Within r²SCAN+rVV10, CaMg₂H₆ (space group P4/mmm) is found to have a shear modulus of 27 GPa and a Young's modulus of elasticity of 67 GPa.
Tb2FeC4 (space group Ibam) was studied in r²SCAN, where its shear modulus equals 69 GPa and its Young's modulus of elasticity equals 180 GPa.
HfIrSn (space group P-62m) was studied in r²SCAN, where its shear modulus equals 72 GPa and its Young's modulus of elasticity equals 190 GPa.
Within r²SCAN+rVV10, zinc-blende CdTe (space group F-43m) is found to have a shear modulus of 14 GPa and a Young's modulus of elasticity of 37 GPa. As measured, it has a shear modulus of 14.2 GPa and a Young's modulus of 37.3 GPa.
Within r²SCAN, aluminum selenide (Al₂Se₃) (space group Cc) is found to have a shear modulus of 23 GPa and a Young's modulus of elasticity of 56 GPa.
Within r²SCAN+rVV10, Li₂TiAs₂ (space group P-3m1) is found to have a shear modulus of 42 GPa and a Young's modulus of elasticity of 103 GPa.
Within r²SCAN, K₃GaTe₃ (space group P2₁/c) is found to have a shear modulus of 6 GPa and a Young's modulus of elasticity of 17 GPa.
Within r²SCAN, LuZnSn (space group P6₃/mmc) is found to have a shear modulus of 47 GPa and a Young's modulus of elasticity of 116 GPa.
Cd₂TeSe (space group R3m) was studied in r²SCAN+rVV10, where its shear modulus equals 14 GPa and its Young's modulus of elasticity equals 38 GPa.
Within r²SCAN+rVV10, aluminum oxyfluoride (AlOF) (space group Pnma) is found to have a shear modulus of 60 GPa and a Young's modulus of elasticity of 157 GPa.
Within r²SCAN, Cu₂Nb₄O₁₁ (space group Cc) is found to have a shear modulus of 33 GPa and a Young's modulus of elasticity of 92 GPa.
zircon-type holmium chromate was studied in r²SCAN+U, where its shear modulus equals 53 GPa and its Young's modulus of elasticity equals 143 GPa.